| formula | symmetry | functional | result |
|---|---|---|---|
| Ti2Au2AlTl | P-4m2 | DFT-HSE06 | volume 20 A^3/atom |
| rhombohedral Hf₂ZrTi₅N₈ (hafnium zirconium titanium nitride) | R3m | DFT-r2SCAN | formation energy from the elements -1.9 eV per atom |